Simulation summary

According to HSE06 hybrid DFT, a Zn atom occupying an Al lattice site paired with a Zn atom occupying an Al lattice site (Zn_Al–Zn_Al) in wurtzite AlN (charge 0, spin 1, about Cs symmetry, nucleus: Al with 4 N at 1.87 to 1.90 Å, 2.91 Å from the atom with the most spin) (remark: sensitive to the k-mesh; the isotropic part lacks core polarization) has a smallest-magnitude principal value of the ²⁷Al hyperfine tensor of -9.93 MHz, a principal ²⁷Al hyperfine coupling of second-largest magnitude of -11.1 MHz and a largest-magnitude principal value of the ²⁷Al hyperfine tensor of -11.4 MHz.